Computed values

Formula & Symmetry & Case & Theory & Remark & Result \\
\hline
amorphous In-Ga-O with In:Ga = 1:1 & - & Ga atom (neighbours O at 1.84, 1.88, 1.91 and 1.93 Å; nearest metal Ga at 2.95 Å; 2.35 Å from the defect) at an O vacancy (charge +2; the missing O was bonded to 1 In and 2 Ga; nearest metals Ga at 2.3 Å, Ga at 2.3 Å, Ga at 2.6 Å, Ga at 2.8 Å and In at 3.1 Å) & r2SCAN & such values missed their lab check; a learned potential made the glass & ⁷¹Ga quadrupole coupling constant (C_Q) 25.1 MHz; EFG asymmetry parameter η 0.27 \\
yttrium tritelluride & Cmcm & r2SCAN structure, axes a < c < b & r²SCAN with spin–orbit coupling & without dispersion, so weakly bound layers or chains may lie too far apart & Sharvin conductance per unit area through the (001) plane 0.478 ×10¹⁵ S/m²; Sharvin conductance per unit area through the (100) plane 0.479 ×10¹⁵ S/m²; Sharvin conductance per unit area through the (010) plane 0.0156 ×10¹⁵ S/m²; Sharvin conductance per unit area through the (110) plane 0.472 ×10¹⁵ S/m²; Sharvin conductance per unit area through the (101) plane 0.400 ×10¹⁵ S/m²; Sharvin conductance per unit area through the (011) plane 0.472 ×10¹⁵ S/m² \\